4H-SiC/SiO2 heterostructure formed on the polar faces (model no. 3), C atom (bonded to 3 Si at 1.88 Å; 0.0 Å from the defect's centre; 0.4 Å into the amorphous SiO2 from the interface at the Si face (0001) of 4H-SiC) at a C dangling bond (backed by three Si, a C adatom on the hollow site) (charge -1; 0.4 Å into the amorphous SiO2 from the interface at the Si face (0001) of 4H-SiC) in a stack by HSE06 ΔSCF (remark: atoms' shifts narrowly missed their lab check; one small model of the interface; includes this model's interface dipole) → C 1s CLS vs. the mean BE inside defect-free 4H-SiC -2.01 eV